DFT results

orthorhombic In2Pd5Ge (Pbam), slab: large by r²SCAN -> adsorption energy of H less that of S by r2SCAN 0.44 eV
orthorhombic WTi4C4N (Cmcm), isolated Cu impurity by r²SCAN -> heat of solution of Cu 3.39 eV, heat of solution of Cu at saturation 3.39 eV, change of volume by one atom of Cu 1.2 Å³, excess of the heat at saturation over that from the element 0.00 eV
CsCaSb (P4/nmm) by r2SCAN+rVV10 -> formation energy -1.03 eV/atom
AgBiS2 (R-3m), (01-15) surface by r2SCAN+rVV10 -> surface energy 0.53 J/m2
Cr2GeC MAX phase by PBEsol -> formation energy -0.16 eV/atom
triclinic Cu11Se6 (P-1) by r²SCAN -> formation energy -0.15 eV/atom
cubic Hf3Mg2Se8 (P2_13), (100) slab by r2SCAN+rVV10 -> ionization potential 6.18 eV
tetragonal InCoY2 (P4/mmm) by r²SCAN (remark: the magnetic order is undecided) -> largest atomic moment 1.55 μB, magnetisation 0.10 T, size of the spin polarisation at Fermi level 10 %, lead of parallel spins over the best other order 0.0 meV per magnetic atom
monoclinic B2SO6 (P2_1/c) by r²SCAN -> formation energy -1.93 eV/atom
La2SnO (Cmcm), (150) surface by r²SCAN -> work function 2.81 eV
hexagonal BeEu2Si3 (P6_3/mmc) by r²SCAN -> bulk modulus 68 GPa
SiSe2 (P2/c) by r2SCAN+rVV10 -> density 3.70 g/cm³, energy above competing phases 15 meV/atom, cohesive energy 3.90 eV/atom [measured: SiSe2 (Ibam): density 3.65 g/cm³; SiSe2 (phase not stated): cohesive energy 3.61 eV per atom (heats of formation)]
tetragonal SnCaSe2 (I4_1/amd) by r2SCAN+rVV10 -> density 4.97 g/cm³, energy above competing phases 30 meV/atom, cohesive energy 4.15 eV/atom
orthorhombic Al2Fe3B2 (Cmmm) by r²SCAN -> density 5.77 g/cm³, energy above competing phases 29 meV/atom, cohesive energy 5.06 eV/atom, states at Fermi level 0.34 per eV per atom
rhombohedral Hf3Sc5N8 (R-3m) by r²SCAN -> shear modulus 182 GPa, Young's modulus 435 GPa
trigonal MgBaO2 (P3_121), Ne interstitial (Ne_i) by the study of a defect (r2SCAN, against HSE06's band edges) -> defect's formation energy in mid-gap, under the growth that favours it 0.72 eV, interstitial's formation energy in mid-gap, from its element 0.72 eV